| formula | symmetry | case | theory | remark | VBM depth below vacuum [eV] |
|---|---|---|---|---|---|
| MgCdTe2 | P3m1 | (10-10) slab, terminated by CdTe over MgTe, from the bulk band edges | DFT-HSE06 | - | 6.08 |
| In3GaO6 | R-3 | (11-20) surface, ending in In over O, from the bulk band edges | DFT-HSE06 | - | 6.88 |
| o-silicon phosphide | - | (001) slab, terminated by P over 2 P, from the bulk band edges | r2SCAN+rVV10 | - | 5.49 |
| AgInSeS | Cc | (11-1) surface, ending in Ag over S, from the bulk band edges | DFT-HSE06 | - | 6.19 |
| CuFe2InSe4 | I-42m | (110) slab, terminated by Se over 2 Fe, from the bulk band edges | DFT-HSE06 | - | 6.04 |
| dithorium oxide phosphate | Cmce | (100) slab, terminated by 2 O over Th2O5P2, from the bulk band edges | DFT-r2SCAN | - | 7.45 |
| As2Te2S | R-3m | (10-14) surface, ending in As over Te, from the bulk band edges | DFT-HSE06 | - | 5.21 |
| LaV3O9 | P21/m | (001) surface, ending in 2 O over VO, from the bulk band edges | DFT-r2SCAN | - | 7.88 |
| antimony sulfide | P21/m | (101) slab, terminated by S over Sb, from the bulk band edges | r2SCAN+rVV10 | - | 5.21 |
| Ba7CaIr2O12 | R32 | (10-11) slab, terminated by O over 2 Ba, from the bulk band edges | DFT-r2SCAN | The ionisation energy lies outside the usual range, so it may be wrong | 1.71 |
| parakeldyshite (Na2ZrSi2O7) | P-1 | (001) slab, terminated by NaO over SiO, from the bulk band edges | DFT-r2SCAN | - | 5.17 |
| cubic Sc2O3 | Ia-3 | (110) surface, ending in ScO2 over Sc2O2, from the bulk band edges | DFT-HSE06 | - | 6.60 |
| SnP2S6 | R3 | (0001) surface, ending in 3 S over P, from the bulk band edges | DFT-HSE06 | - | 6.90 |
| half-Heusler titanium cobalt antimonide | F-43m | (100) slab, terminated by half a plane of Co over TiSb, from the bulk band edges | DFT-r2SCAN | - | 4.36 |
| HfTiS4 | C2/m | (100) surface, ending in 2 S over HfTi, from the bulk band edges | r2SCAN+rVV10 | - | 6.38 |
| SrCrF4 | I4/mcm | (101) slab, terminated by F over Sr, from the bulk band edges | r2SCAN+U | - | 3.81 |
| Cu3PSe3S | Cm | (010) surface, ending in CuPSeS over CuSe, from the bulk band edges | DFT-HSE06 | - | 6.11 |
| Sr3Si2As4 | C2/c | (11-1) slab, terminated by SrAs over Sr, from the bulk band edges | DFT-HSE06 | - | 2.91 |
| BaCa2Sb2 | P-3m1 | (10-10) slab, terminated by half a plane of Ba over CaSb, from the bulk band edges | DFT-HSE06 | - | 3.28 |
| Mg3CdTe4 | P-4m2 | (001) slab, terminated by half a plane of Cd over Te, from the bulk band edges | r2SCAN+rVV10 | - | 5.82 |
| Ca2P2Se6 | P21/c | (010) slab, terminated by Se over Se and CaP, from the bulk band edges | DFT-r2SCAN | - | 6.18 |
| RhSi3P3 | P21 | (100) slab, terminated by Si2P over P, from the bulk band edges | DFT-HSE06 | - | 5.85 |
| Ba3Zr2O7 | I4/mmm | (100) surface, ending in Ba3Zr2O7 over Ba3Zr2O7, from the bulk band edges | DFT-HSE06 | - | 5.17 |
| PtAsP | P213 | (210) slab, terminated by P over half a plane of Pt, As, As and As, from the bulk band edges | DFT-r2SCAN | - | 5.43 |